With r²SCAN+rVV10, we obtain for InO7Ru2Y (space group Imma) (remark: not the ground state) a magnetization M of 0.36 μB/atom.
With MACE-MPA-0 (machine-learned potential), we obtain for Al2GeSe (space group I-42d) (at 4 GPa) a V/N of 22.9 Å³/atom.
Calculations on As2Cr2O5Sc2Sr3 (space group I4/mmm) with r2SCAN (remark: doubtful: it includes the strain energy of another functional's geometry) yield a formation energy from the elements of -2.53 eV per atom.
Calculations on C2NbZr (space group P-3m1) with LDA yield a density of electronic states g(E) within roughly 0.4 eV on either side of the Fermi level of 0.285 states/eV per atom.
Calculations on Al3B2Sb5 (space group I-4m2) with HSE06 yield a computed direct band gap of 0.762 eV.
Calculations on CoNi3 (space group P4/nmm) with PBEsol yield a V/N of 10.4 Å³/atom.
With TM, we obtain for double perovskite La2LiO6Ru (biaxially strained by +2.4% in the (001) plane) an absorption edge at α = 10 μm⁻¹ of 2.009 eV, an optical reflectivity at a wavelength of 589 nm of 31.09 %, a refractive index at a wavelength of 589 nm of 3.340, an Im(ñ) at 589 nm of 0.742, a refractive index at a wavelength of 193 nm of 2.277 and an Im(ñ) at 193 nm of 1.299.
With r2SCAN, we obtain for O8Sn3Zr (space group Cm) a ρ_calc of 5.557 g/cc, an average distance from each atom to its closest neighbor of 1.994 angstrom, a unit-cell edge length a of 13.07 angstrom, a b of 3.976 angstrom, a lattice constant c of 6.916 angstrom and a lattice parameter β (conventional cell) of 106.9 degrees.
With OFR2, we obtain for HNZr (space group P4222) a formation energy from the elements of -1.07 eV per atom.
With r2SCAN, we obtain for Hg2KSb2Tl (space group P-3m1) a K_0 of 24 GPa.
With r2SCAN, we obtain for Al2LaLuO6 (space group P4/mmm) a direction-averaged hole mass m_h (harmonic mean) of 0.839 m_0.
With r²SCAN+D3(BJ), we obtain for NaC9H7O7 (space group P-1) (-1.5% [001] uniaxial strain, lateral dimensions fixed) a static k value of 4.5.
With HSE06, we obtain for Au2VZr3 (space group Cm) a formation energy from the elements of -0.22 eV per atom.
Calculations on Hg3Pb4S3Se4 (space group R3m) with SevenNet-0 (machine-learned potential) yield a formation energy from the elements of -0.30 eV per atom.
Calculations on MgCd2Se3 (space group P3m1) with PBEsol+D3 yield a direction-averaged hole mass m_h (harmonic mean) of 0.269 m_0.
Calculations on I6VZr (space group P-31m) with r²SCAN+D3(BJ) yield a formation energy from the elements of -1.26 eV per atom.
With r2SCAN, we obtain for GeMn3 (space group P63/mmc) (at p = 16 GPa) a magnetization M of 1.29 μB/atom. Experiment gives GeMn3 (D0_22, I4/mmm) at ambient pressure a saturation moment per atom of 0.23 μB (298 K, composition Mn3.4Ge).
With PBEsol, we obtain for Pt2Sn (space group P63/mmc) a formation energy from the elements of -0.34 eV per atom.
Calculations on HfPtSe6Sn (space group P3m1) with r²SCAN+D3(BJ) yield a computed direct band gap of 1.274 eV.
Calculations on CO2 (space group P42/mnm) with LDA yield a computed direct band gap of 7.118 eV.
With HSE06, we obtain for Al3GaLa2Pd4 (space group P-4m2) (-3.6% uniaxial deformation along [001]) a computed bandgap energy of 0.00 eV.
With TPSS, we obtain for Sn2GePb (space group P-6m2) (+1.6% biaxial strain in the (10-10) plane) a density of electronic states g(E) within roughly 0.2 eV on either side of the Fermi level of 0.183 states/eV per atom.
With r2SCAN, we obtain for Co5Ti6 (space group Immm) a V/N of 13.6 Å³/atom.
With r2SCAN, we obtain for HgIn4P4Te (space group R3m) a ρ_calc of 5.525 g/cc, an average distance from each atom to its closest neighbor of 2.573 angstrom, a unit-cell edge length a of 4.234 angstrom, a lattice constant c of 52.93 angstrom and an avg. NN distance at the Te site (4 neighbors) of 2.823 angstrom.